Computed values

1. non-crystalline HfO2 with 6.7 surface OH groups per square nanometer, reaction O-H* + Ru(EtCp)2 → O-Ru(EtCp)* + EtCpH (Ru(EtCp)2 = bis(ethylcyclopentadienyl)ruthenium) at a full inhibitor layer of (dimethylamino)trimethylsilane (bound by SiMe3(NMe2) + H* → SiC3H9* + C2H7N; 2.5 per nm²), less one molecule per cell,, 1.19 nm² of surface per supercell: ωB97M-V//r²SCAN+rVV10 (remark: not checked against measurements; from a constrained structure, not a true saddle; one patch of a glass that a learned potential made) ΔE‡ relative to the separated reactants 1.53 eV, activation barrier from the adsorbed state 2.75 eV, shift of the transition-state energy by the inhibitor, inhibited less uninhibited surface, each at its best site 0.62 eV
2. the reaction CH3CH2CH2* → CH3CH2CH* + H* on Al-terminated γ-TiAl(110): RPBE//rev-vdW-DF2 forward barrier E_a,fwd, referenced to the adsorbed reactant 1.26 eV
3. Si vacancy with added H near the interface of SiO2 on Si(001) (model 3), d_int = 3.4 Å (in Si, from interface #1): r²SCAN (remark: one site in one model; the same calculation in HSE06 missed its lab check) (+1/0) charge transition level above the Si VBM 0.06 eV
4. a-InGaZnO4 model prepared by cooling at 3 K/ps, O atom (bonded to 3 In and 1 Ga at 1.94 to 2.34 Å), pristine structure from quench run 4: HSE06 on r²SCAN geometries (remark: such values missed their lab check; a learned potential made the glass) nuclear quadrupole coupling constant C_Q of ¹⁷O 2.61 MHz
5. Al at the Σ7 (321)[-111] symmetric tilt grain boundary in bcc Mo, one solute atom per 0.93 nm²: r²SCAN (remark: only its sign was checked against measurements) Δ(2γ_int) per solute atom in the Rice-Wang model, solute at its most stable site on either fracture surface (negative = embrittling) -0.55 eV, change in work of separation per unit area (solute at its most stable site on either fracture surface) -0.09 J m⁻²
6. aqueous cleavage of the Si-C bond of Si(OH)3-C≡CH (a cluster model of a low-k film, as made or after a plasma) by F⁻, extra explicit waters: 3, etchant: 1 M, mechanism: associative: DLPNO-CCSD(T)/CBS//B3LYP-D4 plus ωB97M-V/SMD solvation (remark: this method missed its lab check) free energy of the product complex with respect to the isolated reactants at 25 °C -30.8 kJ mol⁻¹
7. ZnO, Bi_{Zn}, most stable configuration of each charge state: HSEsol (remark: not checked against measurements) trace of the relaxation volume tensor for q = +2, E_F at the VBM 16.6 Å^3, V_rel (q = +2, E_F = CBM) 21.2 Å^3, dE_f/dε_∥ ((001) biaxial strain, tension positive, charge state +2, E_F = E_VBM) -218 meV/%, dE^f/dε under [100] uniaxial tension, charge state +2, E_F = E_V -60 meV/%
8. Al2O3(0001) (α phase, clean surface), I atom (bonded to Al of the surface) of reacted HI (split into I (on Al) and H (on O)), surface coverage 0.73 nm⁻²: PBEsol ΔSCF on r²SCAN+rVV10 geometries (remark: its lab check passed, but had no case like this; other products may be lower) I 3d5/2 BE (vs. E_vac of the adsorbate-free surface, one-point calibration to experiment) 624.40 eV